## In3GaSb4 (I-42m)
PBEsol results
elastic constant C44: 29.44 GPa
Poisson's ratio (Hill average): 0.283
Vickers hardness (empirical estimate): 3.425 GPa
longitudinal speed of sound in a polycrystal: 3.638 km/s
transverse speed of sound in a polycrystal: 2.002 km/s
elastic Debye temperature: 207.0 K